First-principles data

Formula	Space group	experiment	Theory	Formation energy [eV per atom]
cubic Ca4Ta6O19	I23	-	r2SCANh	-3.20
cubic Be32Se31Cl	P-43m	-	DFT-r2SCAN	-0.91
Ba6Pt3Au	P21/m	-	DFT-r2SCAN	-0.76
monoclinic Sc6As5S	C2/m	-	DFT-r2SCAN	-1.71
HgZn2Se3	Cc	-	r2SCAN+D4	-0.64
tetragonal La9In4	I4/m	-	DFT-r2SCAN	-0.44
orthorhombic Pt2Cu5Ge	Pbam	-	DFT-r2SCAN	-0.19
YAg16Al7B8O32	I-4	-	DFT-HSE06	-1.75
AuSi31	Cm	-	r2SCANh	0.07
monoclinic Rh6Al19	C2/m	-	DFT-r2SCAN	-0.66
rhombohedral iron trifluoride	R-3c	formation enthalpy = -1042 kJ/mol (298 K)	r2SCAN+U	-2.64
cubic Pr3Ni6Si2	Im-3m	-	DFT-PBEsol	-0.53
monoclinic Pb2V2O7 (lead pyrovanadate)	P2_1/c	formation enthalpy = -2133 kJ/mol (298 K)	r2SCAN+U	-2.10
trigonal CoCu3Ga6	P3m1	-	DFT-r2SCAN	-0.13
Co6AlSi	P4/mmm	-	DFT-r2SCAN	-0.24
tetragonal ordered ZnTe0.2Se0.8	I-4	-	r2SCAN+rVV10	-0.76